Simulation summary

When an orthorhombic Zn2BeTe3(310) slab (Cmc2_1) is calculated with DFT-r2SCAN, the surface energy σ is 0.31 J/m².

When Mn4Fe8GeSi3 (R-3m) is calculated with r2SCAN+DMFT at 600 K with a fixed double counting, the DMFT-calculated visible light transmission (VLT) through a 10 nm metal layer is 16 %, the energy gap of the paramagnetic phase in the DMFT optical-response calculation is 0.0 eV, the DMFT optical conductivity integrated up to 0.5 eV, normalized to the band-structure value is 38 %, the α(5000 nm) from DMFT is 17.6 per μm, the DMFT-calculated reflectivity R at λ = 5000 nm is 76 % and the share of incident solar energy absorbed by a flat surface in DMFT is 39 %.

When a rhombohedral platinum diphosphide(01-12) slab (R-3m) is calculated with r2SCAN+D4, the electron work function is 5.26 eV.

We ran G₀W₀@r2SCAN (with r2SCAN's spin-orbit coupling added) on defect chalcopyrite HgIn2Te4 and found that its calculated direct bandgap Eg,dir (G0W0 with SOC) is 1.19 eV and its smallest vertical gap minus band gap by single-shot GW including spin-orbit effects is 0.00 eV.